Formula; Case; Functional; ∠(F–Si–N)_max [deg]
gaseous SiF4(NMe3); name: tetrafluoro(trimethylamine)silicon; ωB97X-D3(BJ); 180